DFT results

SiO2 (amorphous, surface OH: 4.1 nm⁻²), band of the antisymmetric Si-O stretch of O bonded to two Si (one mode per cell) at the reacting site after the step O-H* + SiH3(NiPr2) → O-SiH3* + HNiPr2, cell area 1.5 nm²; r2SCAN+rVV10 (remark: one small patch, and a learned potential made the glass; the product may have lower forms); mean length of the bonds involved in the stretch: 1.622 Å; Cartesian force constant of the bonded pair projected onto the bond axis: 26.7 eV/Å²